{"compound": "TlGaSeTe", "space_group": "P3m1", "system": "sheet, 2 layers", "method": "r2SCAN+rVV10", "remark": "doubtful", "VBM depth below vacuum [eV]": 6.01}
{"compound": "CoNiRu(010) surface", "space_group": "Imm2", "system": "8.8-Å-thick slab", "method": "LDA", "remark": "doubtful: it includes the strain energy of another functional's geometry", "E_surf [J m⁻²]": 3.59}
{"compound": "CoNiCu", "space_group": "Imm2", "method": "EAM (force field)", "remark": "without LO-TO splitting", "highest optical phonon frequency at Γ [cm^-1]": 266}
{"compound": "LaYP2O8", "space_group": "I-4m2", "system": "neutral P vacancy (site 1 of 2), 36-atom simulation cell", "method": "PBE", "computed largest E_g near the Fermi energy [eV]": 2.540, "computed energy gap between occupied and unoccupied states [eV]": 0.779}
{"compound": "InAl2AsSb2(010) surface", "space_group": "Cm", "system": "6.6-Å-thick slab", "method": "r2SCAN", "E_surf [J m⁻²]": 0.63}
{"compound": "CdSb(010) surface", "space_group": "Pbca", "system": "8.3-Å-thick slab", "method": "r2SCAN", "electron affinity [eV]": 3.72}
{"compound": "Ga3As2Sb", "space_group": "P3m1", "method": "SevenNet-0 (machine-learned potential)", "volume per atom [Å^3/atom]": 25.7}
{"compound": "Co3Ni(110) surface", "space_group": "P4/mmm", "system": "3.4-Å-thick slab", "method": "PBEsol", "E_vac − E_F [eV]": 4.82}